* Sc₂MgPd₄Sn (R-3m, #166): r2SCAN spectral width of the hyperbolic regime 0.00 eV, mean imaginary dielectric constant ε₂ due to interband transitions at wavelengths of 800 to 2500 nm 39
* MgPd₂Pt₅ (I4/mmm, #139): r2SCAN spectral width of the hyperbolic regime 0.00 eV, mean imaginary dielectric constant ε₂ due to interband transitions at wavelengths of 800 to 2500 nm 68
* SrCu₅Zn₇ (Imm2, #44): r2SCAN spectral width of the hyperbolic regime 0.00 eV, mean imaginary dielectric constant ε₂ due to interband transitions at wavelengths of 800 to 2500 nm 59
* CaMgIn (P63/mmc): r2SCAN spectral width of the hyperbolic regime 0.00 eV, mean imaginary dielectric constant ε₂ due to interband transitions at wavelengths of 800 to 2500 nm 23
* Pd7Bi3 (C2/m): r2SCAN spectral width of the hyperbolic regime 0.00 eV, mean imaginary dielectric constant ε₂ due to interband transitions at wavelengths of 800 to 2500 nm 51
* CaRh₂Bi₂ (P2₁/m, #11): r2SCAN spectral width of the hyperbolic regime 0.00 eV, mean imaginary dielectric constant ε₂ due to interband transitions at wavelengths of 800 to 2500 nm 37
* Ca₂LaIn₉ (P4/mmm, #123): r2SCAN spectral width of the hyperbolic regime 0.00 eV, mean imaginary dielectric constant ε₂ due to interband transitions at wavelengths of 800 to 2500 nm 58
* Sr₂Pd₄Sb₃P (P-4m2, #115): r2SCAN spectral width of the hyperbolic regime 0.00 eV, mean imaginary dielectric constant ε₂ due to interband transitions at wavelengths of 800 to 2500 nm 38
* Ca₈IrIn₂ (C2/m, #12): r2SCAN spectral width of the hyperbolic regime 0.00 eV, mean imaginary dielectric constant ε₂ due to interband transitions at wavelengths of 800 to 2500 nm 26
* Ti₂Ta₃Nb₂ (C2/m, #12): r2SCAN spectral width of the hyperbolic regime 0.00 eV, mean imaginary dielectric constant ε₂ due to interband transitions at wavelengths of 800 to 2500 nm 47
* HfPd3Al2 (P-3m1): r2SCAN spectral width of the hyperbolic regime 0.00 eV, mean imaginary dielectric constant ε₂ due to interband transitions at wavelengths of 800 to 2500 nm 32
* NbRhZn₂ (Pmmn, #59): r2SCAN spectral width of the hyperbolic regime 0.00 eV, mean imaginary dielectric constant ε₂ due to interband transitions at wavelengths of 800 to 2500 nm 38
* MgHf₄GaC₂ (P-6m2, #187): r2SCAN spectral width of the hyperbolic regime 0.00 eV, mean imaginary dielectric constant ε₂ due to interband transitions at wavelengths of 800 to 2500 nm 25
* Ca₈PdAu₂ (C2/m, #12): r2SCAN spectral width of the hyperbolic regime 0.00 eV, mean imaginary dielectric constant ε₂ due to interband transitions at wavelengths of 800 to 2500 nm 27
* MgAg₄Al₂ (I4/mmm, #139): r2SCAN spectral width of the hyperbolic regime 0.00 eV, mean imaginary dielectric constant ε₂ due to interband transitions at wavelengths of 800 to 2500 nm 27
* NbAgAu (P4/nmm): r2SCAN spectral width of the hyperbolic regime 0.00 eV, mean imaginary dielectric constant ε₂ due to interband transitions at wavelengths of 800 to 2500 nm 53